Simulation summary

Ge4SiO4Te2Se4 [I-4] by r2SCAN -> total magnetic moment per atom 0.00 μ_B/atom
Ag2SnTeS2 [Imm2] by r2SCAN+rVV10 -> total magnetic moment per atom 0.00 μ_B/atom